Computed values

We ran AM05 on monoclinic RhCoCuNi (space group Cm) (remark: doubtful: it includes the strain energy of another functional's geometry) and found that its energy relative to the Pmm2 order with 50% unlike pairs is -18.65 meV/atom.